First-principles data

| compound | space group | case | theory | theoretical minimum direct band gap [eV] |
|---|---|---|---|---|
| InAl2N3 | P3m1 | +1.5% biaxial strain in the (10-10) plane | r2SCAN+D4 | 1.225 |